{"compound": "Mg4AlTaO8", "space_group": "F-43m", "system": "Mo substituting for Ta, 1 in 4", "method": "r²SCANh", "net spin magnetisation per cell [Bohr magnetons]": 1, "largest atomic spin magnetic moment [Bohr magnetons]": 0.585}
{"compound": "KCrSeTe", "space_group": "R3m", "system": "neutral Te vacancy, 28-atom cell", "method": "DFT-LDA", "net spin magnetisation per cell [Bohr magnetons]": 23, "largest atomic spin magnetic moment [Bohr magnetons]": 3.874}